DFT results

| Crystal | Case | Functional | Frequency of the lowest Γ-point optical mode (negative values denote imaginary frequencies) [1/cm] |
|---|---|---|---|
| TaWS4 | sheet, +3.6% biaxial strain in its plane | DFT (PBE) | 106.6 |